Calculations on Cu3 Mo1 O6 (space group No. 205) (temperature: 300, mass of: Mo, mass: 183.8) with Boltzmann equation in r2SCAN+U, with Mo's mass set to 183.8 (remark: without scattering by spins) yield a lattice thermal conductivity along the b axis at 300 K (BTE, r2SCAN+U) with the atomic mass of one element modified of 1.46 W/m·K and a c-axis lattice thermal conductivity at 300 K from the Boltzmann transport equation in r2SCAN+U with the atomic mass of one element modified of 1.46 W/m·K.
With Boltzmann equation in r2SCAN+U, with Mg's mass set to 58.7, we obtain for Mg1 Ni1 O2 (space group No. 166) (temperature: 300, grain: 20, mass of: Mg, mass: 58.7) (remark: without scattering by spins) a lattice thermal conductivity along the b axis at 300 K (BTE, r2SCAN+U) with the atomic mass of one element modified of 25.19 W/m·K, a c-axis lattice thermal conductivity at 300 K from the Boltzmann transport equation in r2SCAN+U with the atomic mass of one element modified of 26.48 W/m·K and a mean LTC at 300 K and 20 nm grain size from BTE calculations in r2SCAN with a Hubbard U correction after changing one element's atomic mass of 8.29 W/m·K.